## Ba2Zn in I4/mmm, tetragonal
r2SCAN+rVV10 results
density: 4.44 g cm⁻³
decomposition energy (negative if stable): -17 meV/atom
atomisation energy per atom: 2.19 eV per atom
DOS(E_F): 1.07 per eV per atom